Calculations on K2NaLiTe2 (potassium sodium lithium telluride) (P-4m2) with HSE06 yield a calculated largest energy gap near the Fermi level of 3.026 eV and a calculated HOMO-LUMO gap of 3.026 eV.
With r²SCAN, we obtain for intermetallic Fe3PtPd2 (Pmmm) (remark: doubtful: it includes the strain energy of another functional's geometry) a formation energy per atom of -0.19 eV per atom.
With GGA-PBEsol, we obtain for the neutral point defect V_Ca in Ca2IrCuN (calcium iridium copper nitride) (P4/mmm) (30-atom supercell, referenced to the pure elements) a defect formation enthalpy ΔHf of 2.56 eV.
With HSE06, we obtain for a neutral Ar interstitial in RbGeF2Cl (P21/m) (40-atom cell, from the pure elements) (remark: doubtful: it includes the strain energy of another functional's geometry) a defect formation enthalpy ΔHf of 0.86 eV.
Calculations on the (100) surface of CdHg2STe2 (Imm2) (4.5 Å thick film) with rev-vdW-DF2 yield an electron affinity χ of 4.23 eV.
Calculations on a neutral Ge vacancy (site 5 of 8) in Ge4Si (Cm) (50-atom cell, Ge-rich) with LDA (remark: doubtful: it includes the strain energy of another functional's geometry) yield a defect formation enthalpy ΔHf of 2.86 eV.
With optB88-vdW, we obtain for the neutral point defect V_O (next to 1 Bi, 1 Ir and 1 Sc) in Sc2IrBiO8 (scandium iridium bismuth oxide) (Cmmm) (24-atom supercell, referenced to the pure elements) (remark: not the ground state; doubtful: it includes the strain energy of another functional's geometry) a defect formation enthalpy ΔHf of 2.48 eV.
With GGA-PBEsol, we obtain for FeCo2Si2 (Pmma) a formation energy per atom of -0.45 eV per atom.